First-principles data

At the PBEsol0 level, NaLiSeO4 [I-4] shows a calculated widest band gap in the vicinity of the Fermi level of 6.867 eV and a calculated HOMO-LUMO energy gap ΔE$_{HL}$ of 6.867 eV.
According to HSE06, a neutral oxygen interstitial in Sr2ScRuO6 [C2/m] (30-atom simulation cell) (remark: not the ground state) has a calculated widest band gap in the vicinity of the Fermi level of 1.946 eV, a calculated HOMO-LUMO energy gap ΔE$_{HL}$ of 1.946 eV, a total magnetization of the cell of 9 Bohr magnetons and a max. atomic spin moment m$_s$ of 1.816 Bohr magnetons.
According to r2SCAN+D3(BJ)-ATM, a neutral Na vacancy (site 2 of 2) in Na2LiTlCl6 [R3] (40-atom cell) has a calculated widest band gap in the vicinity of the Fermi level of 3.027 eV and a calculated HOMO-LUMO energy gap ΔE$_{HL}$ of 0.000 eV.
At the PBEsol level, an Ag substitutional on Cu (AgCu) in Na$_3$Cu$_2$SbO$_6$ [C2/m] (substitution level 1/6) (remark: not the ground state; doubtful) shows a calculated widest band gap in the vicinity of the Fermi level of 0.437 eV.